Simulation summary

NiAuAgIn₂ in No. 156
functional: DFT-HSE06
calculated band gap: 0.00 eV

Ba₆Au₃Sb₂As in No. 12, ordered C2/m structure
functional: PET-OMat-S (machine-learned potential)
transverse speed of sound in a polycrystal: 1.471 km/s
elastic Debye temperature: 149.5 K

In5AlP5Sb in Pmm2, +1% uniaxial strain along [100]
functional: MACE-MPA-0 (machine-learned potential)
volume: 27.0 Å³/atom

Y2Cr2CSi2 in C2/m
functional: DFT-PBEsol
formation energy: -0.62 eV/atom

Al2TaN3O in Immm
functional: DFT-HSE06
formation energy: -0.44 eV/atom

CsInBiH in No. 156, +2% biaxial strain in (0001), no Poisson relaxation
functional: DFT-r2SCAN
energy relative to the unstrained cell: 4.749 meV/atom
mean in-plane stress, positive in tension: 1.190 GPa

InGaNSb in No. 156
functional: LAK
remark: doubtful: the k-mesh, or the interpolation on it, may be too coarse
density of states within about 0.2 eV of the Fermi level: 0.264 states/eV per atom

KBaBi in F-43m
functional: DFT-HSE06
volume: 48.9 Å³/atom